Within r2SCAN, the (10-10) surface of IrNi5 (P-62m) (7.5 Å film) is found to have a theoretical E<sub>g</sub> of 0.00 eV.
Within HSE06, the (11-20) face of In<sub>4</sub>PAsSb<sub>2</sub> (P3m1) (6.6 Å film) is found to have a theoretical E<sub>g</sub> of 1.38 eV.
Within HSE06, the (11-20) face of IrB<sub>3</sub> (P-6m2) (5.8 Å film) is found to have a theoretical E<sub>g</sub> of 0.00 eV.
The (110) face of WSb<sub>2</sub>S (C2/m) (12.5 Å film) was studied in HSE06 (remark: doubtful: the gap is so narrow that the bands may be crossed or inverted), where its theoretical E<sub>g</sub> equals 0.13 eV.
D03 WTa<sub>3</sub> was studied in r2SCAN, where its theoretical E<sub>g</sub> equals 0.00 eV.
Cs<sub>3</sub>AgAuI (C2/c) was studied in PBE0, where its theoretical E<sub>g</sub> equals 2.75 eV.
Within HSE12, a (10-10) film of Y3Ni2CuAl3 (about 12 Å thick (on the ordered crystal's own axes), with Sc for the outermost Y) is found to have a theoretical E<sub>g</sub> of 0.00 eV.
Nb<sub>3</sub>MoRu<sub>2</sub> (Cmmm) was studied in HISS, where its theoretical E<sub>g</sub> equals 0.00 eV.
Cu<sub>4</sub>CdSn<sub>3</sub>Bi<sub>4</sub> (P-43m) was studied in HSE12, where its theoretical E<sub>g</sub> equals 0.00 eV.
The (11-20) face of La<sub>6</sub>Co<sub>2</sub>Pd (P-31m) (3.5 Å film) was studied in HSE06, where its theoretical E<sub>g</sub> equals 0.00 eV.
The (11-20) face of Pt<sub>4</sub>Cu<sub>3</sub>Al<sub>3</sub> (P3m1) (8.3 Å film) was studied in HSE06, where its theoretical E<sub>g</sub> equals 0.00 eV.
The (010) face of In<sub>2</sub>B<sub>2</sub>As<sub>3</sub>Sb (Cm) (3.7 Å film) was studied in HSE06, where its theoretical E<sub>g</sub> equals 1.55 eV.
Zr<sub>2</sub>CrWTa<sub>4</sub>C<sub>8</sub> (P-1) was studied in r²SCAN+rVV10, where its theoretical E<sub>g</sub> equals 0.00 eV.
The (10-10) surface of Hf6NiSe2 (P-62m) (12.7 Å film) was studied in HSE06, where its theoretical E<sub>g</sub> equals 0.00 eV.
Within vdW-DF3-opt1, the (10-10) face of Rh<sub>2</sub>Al<sub>3</sub> (P-3m1) (10.8 Å film) is found to have a theoretical E<sub>g</sub> of 0.00 eV.
The (010) face of Nb<sub>2</sub>W<sub>2</sub>Mo (Fmm2) (4.5 Å film) was studied in r2SCAN, where its theoretical E<sub>g</sub> equals 0.00 eV.
The (110) face of Ag<sub>3</sub>Cu<sub>2</sub> (P4/mmm) (8.0 Å film) was studied in r²SCAN+SOC, where its theoretical E<sub>g</sub> equals 0.00 eV.
The (11-20) face of HfTe (P-6m2) (7.4 Å film) was studied in HSE06 (remark: doubtful: the gap is so narrow that the bands may be crossed or inverted), where its theoretical E<sub>g</sub> equals 0.09 eV.
WSnS2Te2 (Cm) was studied in HSE12s, where its theoretical E<sub>g</sub> equals 0.00 eV.
A (100)-oriented film of TaGeSb (about 7 Å thick (on the ordered crystal's own axes), with Zr for the outermost Ta) was studied in HSE06, where its theoretical E<sub>g</sub> equals 0.00 eV.
Within HISS, VRh (Cmmm) is found to have a theoretical E<sub>g</sub> of 0.00 eV.
Within vdW-DF-cx, the (001) face of AgS<sub>2</sub> (Pa-3) (9.2 Å film) is found to have a theoretical E<sub>g</sub> of 0.00 eV.
The (010) face of In<sub>2</sub>Te (Cmcm) (12.9 Å film) was studied in HSE06, where its theoretical E<sub>g</sub> equals 0.00 eV.
Within PBEsol+DMFT, TaVGe (Imma) is found to have a theoretical E<sub>g</sub> of 0.00 eV.
Within HSE06, the (100) face of CsMgBi (P4/nmm) (7.5 Å film) is found to have a theoretical E<sub>g</sub> of 0.92 eV.
Within HSE06, the (110) surface of La5P4S (I4/mmm) (11.9 Å film) is found to have a theoretical E<sub>g</sub> of 0.00 eV.
Within LDA, BiSO (I4/mmm) (remark: doubtful: the gap is so narrow that the bands may be crossed or inverted) is found to have a theoretical E<sub>g</sub> of 0.07 eV.
A (111)-oriented film of YbTl<sub>3</sub> (about 8 Å thick, with Pb for the outermost Tl) was studied in HSE06 (remark: 4f levels left out), where its theoretical E<sub>g</sub> equals 0.00 eV.
Within HSEsol, Mg2Ru2P (P4/mbm) is found to have a theoretical E<sub>g</sub> of 0.00 eV.
Sc<sub>6</sub>PtSe<sub>2</sub> (P-62m) was studied in r²SCAN+SOC, where its theoretical E<sub>g</sub> equals 0.00 eV.
The (100) face of AgCl (silver chloride) (P4<sub>2</sub>/mnm) (10.6 Å film) was studied in HSE12, where its theoretical E<sub>g</sub> equals 3.13 eV. In the lab, bulk AgCl (Fm-3m) shows a band gap of 3.2 eV (indirect).
A (100)-oriented film of ZrIrSi (about 13 Å thick, with Sn for the outermost Si) was studied in HSE06, where its theoretical E<sub>g</sub> equals 0.00 eV.